Simulation summary

Task: estimate the r2SCAN meta-GGA result for Lu(CN2)F (space group Pmmm).
Answer: volume per atom 16.2 Å³/atom

Task: estimate the r2SCAN meta-GGA result for NiZrTbSb4 (space group Pmm2, no. 25).
Answer: volume per atom 23.6 Å³/atom

Q: What does r²SCAN+rVV10 give for FeCaO2Br (space group C2/m, no. 12)?
A: The volume per atom is 16.9 Å³/atom.

Q: What does HSE06 hybrid DFT give for PbGaBaH (space group P3m1, no. 156)?
A: The volume per atom is 25.2 Å³/atom.

Q: What does r2SCAN meta-GGA give for Cs3RbCd2O4 (space group P21)?
A: The volume per atom is 23.2 Å³/atom.

Task: estimate the DFT (PBE) result for Lu2Cs3Br9 (space group P-3m1, no. 164).
Answer: volume per atom 39.0 Å³/atom

Q: What does r2SCAN meta-GGA give for KAlSeCl2 (space group Ima2)?
A: The volume per atom is 30.0 Å³/atom.

Task: estimate the r2SCAN meta-GGA result for Zn2MnSr2As2O2 (space group I4/mmm, no. 139).
Answer: volume per atom 17.7 Å³/atom